Simulation summary

* Nb2Pt3 [Immm], (015) surface: r²SCAN specific surface energy 2.30 J/m^2